Simulation summary

According to hybrid DFT (HSE06), Cr3S4-type FeTi2S4 [C2/m] has a conduction-band effective mass along the lightest axis of 0.32 m₀, a maximum electron effective mass m*e,max over all directions of 1.5 m₀, an electron DOS mass mde of 0.51 m₀, a conduction-band effective DOS at 300 K of 9.2e+18 cm⁻³, a hole effective mass of 0.75 m₀ and a smallest principal hole effective mass of 0.70 m₀.

According to HSE06 + SOC, ZnMoN2 [P6_3mc] has a conduction-band effective mass along the lightest axis of 0.29 m₀, a maximum electron effective mass m*e,max over all directions of 0.60 m₀, an electron DOS mass mde of 1.1 m₀, a conduction-band effective DOS at 300 K of 3e+19 cm⁻³, a hole effective mass of 0.55 m₀ and a smallest principal hole effective mass of 0.49 m₀.

According to HSE06 + SOC, AgCuZnGeTe4 [I-4] has a conduction-band effective mass along the lightest axis of 0.21 m₀, a maximum electron effective mass m*e,max over all directions of 0.24 m₀, an electron DOS mass mde of 0.36 m₀, a conduction-band effective DOS at 300 K of 5.4e+18 cm⁻³, a hole effective mass of 0.44 m₀ and a smallest principal hole effective mass of 0.42 m₀.

At the hybrid DFT (HSE06) level, Ca2Sb [I4/mmm] shows a conduction-band effective mass along the lightest axis of 0.52 m₀, a maximum electron effective mass m*e,max over all directions of 2.9 m₀, an electron DOS mass mde of 1.2 m₀, a conduction-band effective DOS at 300 K of 3.4e+19 cm⁻³, a hole effective mass of 1.2 m₀ and a smallest principal hole effective mass of 1.1 m₀.